MnFe2F8 [I-42m]; r²SCAN+U; gap slope with pressure: -62.7 meV/GPa; computed gap slope with log volume: 6.48 eV; computed least direct gap slope with log volume: 6.45 eV; log moment slope with log volume: 0.09; hydrostatic bulk modulus: 103 GPa
Pd3Sn2P [Cmc21]; r2SCAN meta-GGA; volume: 18.2 Å³/atom